First-principles data

formula & system & method & remark & ¹⁷O NMR quadrupolar coupling parameter C_Q [MHz] \\
\hline
amorphous InGaZnO$_{4}$ generated with a cooling rate of 270 K/ps & O atom (bonded to 3 In and 1 Ga; 2.89 Å from the defect) at interstitial H (charge +1; as a hydroxyl; nearest metals In at 2.6 Å, In at 2.7 Å, In at 2.8 Å, Ga at 2.8 Å and Zn at 2.9 Å) & LAK on r²SCAN geometries & such values missed their lab check; a learned potential made the glass; includes a lasting rearrangement of the glass & 1.87 \\